{"compound": "CH3NH2 adsorbed on Ru(10-11)", "method": "rev-vdW-DF2", "shortest N-Ru distance (adsorbate N, surface Ru) [Å]": 2.19, "intramolecular C–H bond length of the adsorbed species [Å]": 1.10, "intramolecular C–N bond length of the adsorbed species [Å]": 1.48, "intramolecular N–H bond length of the adsorbed species [Å]": 1.03}
{"compound": "NO on clean RuAl(110)", "system": "molecular adsorption, coverage 1.00 nm⁻²", "method": "r²SCAN+rVV10", "remark": "at best metastable, as a reacted form is lower in r2SCAN+rVV10", "shortest adsorbate–surface N–Ru distance [Å]": 1.76, "largest change in nitrogen-oxygen bond length on adsorption [Å]": 0.013}